DFT results

At the PBE level, SnZrSr2O6 (I4/m) shows an electron effective mass m* of 0.50 m_0.
At the LDA level, vacancy-ordered double perovskite Rb2TeCl6 (-3.6% biaxial strain parallel to (001), zero out-of-plane strain) shows an electron effective mass m* of 0.40 m_0.
In the lab, ZnS (hexagonal (C6v)) at ambient pressure shows an electron mass of 0.28 m_e (single crystal). At the PBE level, 10H-ZnS (at 4.5 GPa) shows an electron effective mass m* of 0.18 m_0.
According to vdW-DF-cx, AgSbCl4 (C2/m) has an electron effective mass m* of 0.80 m_0.
Experimentally, SiO2 (amorphous) has an electron mass of 0.5 m_e (film, tunnelling effective mass, thermally grown thin oxide, Fowler-Nordheim tunnelling). At the PBEsol level, SiO2 (P6222) (uniaxial strain ∥ [1-100]: -3.6%, transverse dimensions constant) shows an electron effective mass m* of 0.53 m_0.
According to PBEsol, SnK4S4 (P-43m) has an electron effective mass m* of 0.41 m_0.
According to PBE, ordered Mo0.5W0.5O3 (P4mm) (ε_[110] = -1.2%, uniaxial) (remark: doubtful: the cells may differ in a second way, such as a distortion that only some of them made, so their differences needn't come from the stated change) has an electron effective mass m* of 0.32 m_0.
According to PBE, ordered Ge1.5Si1.5N4 (C2) has an electron effective mass m* of 0.34 m_0.
At the PBE level, SnBaF6 (R-3) shows an electron effective mass m* of 0.80 m_0.
According to GLLB-SC, Sc2Ge2Se5 (P-3m1) has an electron effective mass m* of 0.28 m_0.
According to PBEsol, Al2LuLaO6 (P4/nbm) has an electron effective mass m* of 0.64 m_0.
As measured, Te (P3121) has an electron mass of 0.08 m_e (density-of-states). According to r2SCAN+D3(BJ)-ATM, trigonal Te (P3121) has an electron effective mass m* of 0.07 m_0.